HSE06 run on wurtzite zinc monoxide, Cr_Zn center, charge +1, spin 3/2, about Cs symmetry, nucleus: Zn with 4 O at 1.96 to 2.04 Å, 3.28 Å from the atom with the most spin, mean of 3 alike finished: ⁶⁷Zn quadrupolar coupling constant CQ = 11.0 MHz, ηQ = 0.28, Voronoi spin population of the atom = 0.003 electrons, l = 0 projected spin population in the atom's PAW sphere = 0.002 electrons, site-projected net spin of p character (PAW sphere) = 0.001 electrons